Task: estimate the DFT-PBEsol result for the close-packed steps, alternately of type A and type B, between (0001) terraces of hexagonal Ru (P63/mmc) (stepped (01-19) face without reconstruction, monolayer steps, 10.5 Å terrace width, two alternating steps averaged, mean of the 9-coordinate Ru atoms counting bonds up to 3.15 Å).
Answer: displacement u⊥ from the bulk lattice site (normal to the vicinal plane, positive outwards) -0.07 Å, mean bond strain with respect to the bulk crystal -1.2 % and occupied d-band center relative to the Fermi level -2.80 eV

Task: estimate the DFT-PBEsol result for the step edge parallel to [1-11] between (110) terraces of cubic AlNi (Pm-3m) (unreconstructed monatomic step, vicinal (6 5 -1) surface, terrace width 12.9 Å, Ni atom with coordination number 8 (cutoff 2.98 Å)).
Answer: displacement u⊥ from the bulk lattice site (normal to the vicinal plane, positive outwards) -0.21 Å, mean bond strain with respect to the bulk crystal -3.5 % and occupied d-band center relative to the Fermi level -1.80 eV